Calculated properties

amorphous In-Ga-Zn oxide (In:Ga:Zn = 5:1:6), O atom (bonded to 2 In and 2 Zn; 3.24 Å from the defect) at an O vacancy holding one H (charge +1; as H on metal; the missing O was bonded to 2 In and 2 Zn; nearest metals Zn at 1.9 Å, In at 2.0 Å, In at 2.2 Å, Zn at 2.4 Å and Zn at 3.0 Å) / DFT (r2SCAN) (remark: such values missed their lab check; a learned potential made the glass) / quadrupole coupling C_Q of ¹⁷O 3.00 MHz / field-gradient asymmetry η 0.28
one Co adatom on Co(0001) with substitutional Ru at x = 0.25 in the first atomic layer / RPBE (remark: not checked against measurements; the added element's arrangement is assumed) / hopping diffusion barrier in the easiest direction 0.383 eV
unsaturated bond on a Si atom bonded to three other Si atoms, close to the interface of SiO₂ on Si(001), model 3, 0.8 Å into the Si from interface 2, total charge +1, reaction: Si-H + H in a bond of the channel → bare Si + H2 / r2SCAN + transition-state theory with a kT/h prefactor (remark: one path at one site in one model; the H2 is bound to the site; the same calculation in HSE06 missed its lab check) / log10 of the zero-point-corrected reverse rate per second (at 125 °C) 9.4 / log10 of the zero-point-corrected reverse rate per second (at 400 °C) 11.1
isolated system of one neutral tungsten atom and one neutral rhenium atom, lowest electronic state obtained, classical binary collision, repulsive part of the potential only, energy in the centre-of-mass frame / scalar-relativistic LDA (remark: not checked against measurements) / momentum-transfer cross section (at 100 eV) 4.90 Å² / momentum-transfer cross section (at 300 eV) 3.44 Å² / momentum-transfer cross section (at 1000 eV) 2.12 Å² / momentum-transfer cross section (at 3000 eV) 1.27 Å²
isolated system of one neutral helium atom and one neutral rhenium atom, lowest-lying state found, measured from the free-atom dissociation limit / scalar-relativistic Hartree-Fock (remark: not checked against measurements; lacks spin-orbit coupling, which matters here) / interaction energy (1.2 Å apart) 10.38 eV / interaction energy (1.3 Å apart) 7.454 eV / interaction energy (1.4 Å apart) 5.313 eV / interaction energy (1.5 Å apart) 3.883 eV / interaction energy (1.6 Å apart) 2.929 eV / interaction energy (1.8 Å apart) 1.798 eV
HfO2 [Pca21], vacancy of O next to interstitial H, in its lowest form at each charge / DFT (r2SCAN) (remark: not checked against measurements) / relaxation volume (charge -3, Fermi level at the valence band top) 7.5 Å³ / relaxation volume (charge -3, Fermi level at the conduction band bottom) 2.2 Å³ / slope of the formation energy with tensile biaxial strain in the (001) plane (charge -3, Fermi level at the valence band top) -39 meV/% / slope of the formation energy with tensile strain under uniaxial stress along [100] (charge -3, Fermi level at the valence band top) 61 meV/%
a-InGaZnO₄ cooled at a rate of 3 × 10¹² K/s, O atom (bonded to 2 Ga and 2 Zn at 1.89 to 2.30 Å), melt-quench model no. 5, without defects / LAK on r2SCAN geometries (remark: such values missed their lab check; a learned potential made the glass) / quadrupole coupling C_Q of ¹⁷O 3.29 MHz
hydrogenated amorphous Si network (H₁₂Si₁₀₈) in which 10% of the atoms are H, one CO molecule, site of lowest insertion energy in one supercell, nearest atom of the unperturbed glass 2.63 Å from its center, tightest contact O–H 2.65 Å / r2SCAN+rVV10 (remark: not checked against measurements; a learned potential made the glass; for the intact gas, which may also react with the glass) / solution energy (from the free gas, negative if bound) -0.34 eV / zero-point correction to the solution energy 0.03 eV
InF₃(011̄2) surface, ligand transfer F* + AlCl(CH3)2 → CH3* + AlFCl(CH3), which hands CH3 to a top In atom (originally bonded to 6 F), in-plane supercell area: 1.17 nm2 / rev-vdW-DF2//r2SCAN+rVV10 (remark: not checked against measurements) / adsorption energy before reaction (negative if bound) -1.95 eV / reaction energy (from the separated reactants to the separated products) -0.58 eV / reaction energy (from the separated reactants to the adsorbed products, before desorption) -2.05 eV / desorption energy of the gaseous product 1.47 eV
4H-SiC, substitutional tungsten on the silicon site, k configuration on the Si sublattice, M(q = +1) = 1 μ_B, M(q = 0) = 2 μ_B / HISS + one-dimensional multiphonon theory with HSE06 coupling (remark: other routes probably dominate; such values missed their lab check badly, and real capture can be far faster) / direct multiphonon capture cross-section at 300 K (electron capture at charge +1) 4e-22 cm²
short-circuited TiN(111)/Pca2_1-Hf₀.₅Zr₀.₅O₂(001)/TiN(111) heterostructure with each electrode terminated by its Ti plane, 8 cation planes thick, ordered alloy, rock-salt TiN strained to fit the film, abrupt single-domain model, polarization counted from cubic fluorite, polarized from bottom to top, with one O vacancy between cation planes 1 and 2 from the bottom, on a site that is threefold in the bulk, one per 79 Å², neutral cell, planes counted from the interface that the polarization points away from / r2SCAN+rVV10 (remark: not checked against measurements; the film became distorted at an interface) / defect-induced band shift relative to the Fermi level in cation plane 7 0.00 eV / defect-induced band shift relative to the Fermi level in cation plane 8 0.00 eV
pyridine adsorbed on Si(100)-(2×1), with one OH and one H on each dimer, and every OH on the same side of the row, coverage 0.85 per nm², intact / RPA+rSE@PBEsol//r2SCAN+rVV10 (remark: not checked against measurements) / adsorption energy (negative if bound) -0.71 eV
NH₂- and NH-covered beta-phase Si₃N₄(0001) (6.0 and 6.0 per nm², respectively), Si atom (in Cl2H2NSi; bonded to N and 2 Cl, and to N of the surface) of the adsorbed product of the step N-SiCl3* + NH3 → N-SiCl2(NH2)* + HCl (earlier: SiCl4 binds at N-H and loses Cl as HCl), surface concentration Γ = 0.67 nm⁻² / HSE06 ΔSCF on r2SCAN+rVV10 geometries (remark: not checked against measurements; the product may have lower forms) / core-level Si 2p3/2 binding-energy shift (relative to Si bonded to 4 Cl in gaseous SiCl4) -3.78 eV
GeH(OH)₂-GeH₃ + HO₂⁻ reaction (aqueous Ge-Ge oxidation, cluster model of Ge), 3 additional explicit water molecules, 1 M etchant, stepwise oxidation / ωB97M-V/SMD//B3LYP-D4 (remark: this method missed its lab check; probably too high, as this functional overestimates saddles with a long O-O bond; ωB97M-V's barriers for Ge and SiGe are far above those from measured etch rates) / gas-phase electronic part of the Gibbs energy barrier at 25 °C -70.9 kJ/mol / continuum solvation part of the Gibbs energy barrier at 25 °C 91.4 kJ/mol / zero-point part of the Gibbs energy barrier at 25 °C 7.5 kJ/mol / thermal enthalpy part of the Gibbs energy barrier at 25 °C -1.3 kJ/mol / entropic (-TΔS) part of the Gibbs energy barrier at 25 °C 56.9 kJ/mol
hexagonal wurtzite Al₀.₆₇Sc₀.₃₃N with 2.08% anion-site P doping, zero stress, one Al₃₂Sc₁₆PN₄₇ special quasirandom structure (SQS) / r2SCAN+rVV10 / mean Bader charge of Al 2.49 e / mean Bader charge of Sc 1.88 e / mean Bader charge of N -2.29 e / mean Bader charge of P -2.21 e
gaseous Ga2(NEt2)2(tBu)2Cl2 in the saturated vapor over solid Ga2(NEt2)2(tBu)2Cl2, crystal of discrete molecules packed in P1̄, 1 f.u. in the primitive cell / rev-vdW-DF2 (remark: this method missed its lab check on differences between like compounds; melting and decomposition are ignored; this method overstates metal-organics' vapor pressures, on average over tenfold; a very soft mode may overstate the entropy and pressure; this functional's sublimation energies depend on the pseudopotentials) / mole fraction (at the temperature where the vapor pressure is 1 Torr) 0.98